compound; system; functional; remark; result
a-Si3N4 slab terminated by NH2 (4.3 nm⁻²) and NH (4.3 nm⁻²); reaction N-H* + MoCp2H2 → N-MoH2(C5H5)* + CpH (MoCp2H2 = bis(cyclopentadienyl)dihydridomolybdenum), 1.16 nm² cell, gas at 10 Pa; transition-state theory on r²SCAN+rVV10; "not checked against measurements; its edge-sharing tetrahedra may be unusually reactive; one patch of a glass that a learned potential made; the slab has a lower form"; "Arrhenius activation energy for desorption of the gaseous product at 250 °C 1.08 eV; log10 of the prefactor of desorption of the gaseous product in s⁻¹ at 250 °C 18.8; log10 k in s⁻¹ for the product desorption step at 250 °C 8.4"
slab model of the orthorhombic Pca21 Hf0.5Zr0.5O2 (001) surface (free-standing, 6 cation layers); polar axis c, Hf and Zr in alternate planes, with 2 NH3 taken up on each face per 26 Å² cell, faces named by its polarization as cut; r²SCAN+rVV10; "not checked against measurements; the film left that phase as it relaxed, and what it became depends on the search"; "slab energy in excess of the bulk crystal and free NH3 at 0 K, divided by the total area of both surfaces 0.674 J/m2; relative energy ΔE taking the bulk m-phase (P21/c) and isolated NH3 at 0 K as zero 224.7 meV per cation"
6-cation-layer free-standing (100) slab of C2/m θ-Al2O3; indexed on a 11.8 × 2.9 × 5.6 Å cell, in-plane lattice relaxed, with areas as cut, bare; one-shot HSE06 on r²SCAN+rVV10 orbitals and geometries; "not checked against measurements; the k-mesh can miss a band edge"; "E_vac − E_VBM averaged over both surfaces 8.03 eV; electron affinity referenced to the mean vacuum level of the two surfaces 1.74 eV; calculated band gap Eg (counting any surface states) 6.3 eV"
In(NH2)2⁻ formation by electron attachment to gas-phase InCl(NH2)2 with loss of a neutral chlorine atom; -; r²SCAN-D4//ωB97X-D3(BJ); not checked against measurements; thermodynamic threshold (T = 0 K) 2.25 eV
methyl-terminated OSG (SiCOH) with Me/Si ≈ 0.33 (Si30C10O55H30 cell); one Kr atom; transition-state theory on PBE0-D3(BJ) on r²SCAN+rVV10 geometries; "not checked against measurements; the glass is a bond-switching model; uncertain by an order of magnitude or more; a real film may be far more permeable"; "log₁₀[P/(mol m⁻¹ s⁻¹ Pa⁻¹)] for the dilute gas at 25 °C, 5-cell median -26.0; log₁₀[P/(mol m⁻¹ s⁻¹ Pa⁻¹)] for the dilute gas at 200 °C, 5-cell median -21.5; log₁₀[P/(mol m⁻¹ s⁻¹ Pa⁻¹)] for the dilute gas at 400 °C, 5-cell median -19.2"
gaseous iPrCp⁻; singlet, anion of: isopropylcyclopentadienyl radical; ωB97X-D3(BJ); -; zero-point energy 4.474 eV
aqueous conversion of [Cu(NO3)(H2O)5]⁺ (octahedral, doublet, ligand bound by 1 O) to [Cu(NO3)(H2O)3]⁺ (square pyramidal, doublet, ligand bound by 2 O); "balanced by liquid water; ligand, in any protonation state: nitrate"; ωB97M-V/SMD//B3LYP-D4 with no outer waters; not checked against measurements; standard Gibbs energy change at 25 °C 10.9 kJ/mol
Ta(N(CH3)2)4(NH) adsorbed on N-terminated ε-TaN(10-11); -; rev-vdW-DF2; some starts fell apart, so it may be short-lived; "net adsorbate charge (Bader partitioning of the electron density) -0.73 e; Δφ on adsorption at 1.96 nm² per adsorbate -0.90 eV; top harmonic vibrational frequency of the adsorbed species 3321 cm⁻¹"